Computed values

1. Al2HfO6Sr [R32, rhombohedral]: DFT (PBE) mean electron mass 0.62 m_e
2. Ge4S2SeTe [Cm, monoclinic], under uniaxial strain of -1.5% in the [001] direction: DFT (PBEsol) (remark: doubtful: the gap is so narrow that the bands may be inverted) mean electron mass 0.12 m_e
3. HfZrS4, sheet, +3% biaxial strain in its plane: DFT (PBEsol) (remark: doubtful) mean electron mass 0.56 m_e
4. Li3Sb [Fm-3m], +2.4% biaxial strain in the (111) plane, other dimensions held: DFT (PBEsol) mean electron mass 0.36 m_e
5. AlInO3 [R32, rhombohedral]: DFT (r2SCAN) mean electron mass 0.29 m_e
6. Cd2MgO4Zn [P3m1, trigonal], ε_biax = -1.5% in the (11-20) plane, all other strains zero: DFT (PBE) mean electron mass 0.12 m_e
7. AlAsGaP [P3m1, trigonal]: DFT (PBEsol) mean electron mass 0.32 m_e
8. GaBO2S [Ima2], +2.4% shear strain between [010] and [001]: AM05 mean electron mass 0.36 m_e
9. 4H-silicon carbide, ε_biax = +1.6% in the (11-20) plane, all other strains zero: DFT (PBE) mean electron mass 0.35 m_e; vs experiment: unstrained SiC (4H, P63mc): electron mass 0.4 m_e (per valley with 3 valleys, used for Richardson constant on (0001))
10. Cd6HgSeTe6 [Cm, monoclinic]: MS2 mean electron mass 0.06 m_e
11. SrSc2B2O7 [R32]: DFT (PBEsol) mean electron mass 0.62 m_e
12. AlGaO3 [R3m, rhombohedral], (0001) plane strained biaxially by -2%: DFT (PBEsol) mean electron mass 0.35 m_e